crystal & symmetry & case & functional & remark & result \\
\hline
B-Nb2O5 & C2/c & interstitial F & DFT-r2SCAN & this charge state isn't settled & distance from the F atom to its nearest neighbour, Nb (charge +5) 2.01 Å \\
body-centered tetragonal niobium dioxide & I4₁/a & F replacing O, occupying 16f with 3 Nb neighbours at an average 2.08 Å & DFT-r2SCAN & - & distance from the F atom to its nearest neighbour, Nb (charge +1) 2.11 Å; displacement of the F atom from the lattice site (charge +1) 0.05 Å \\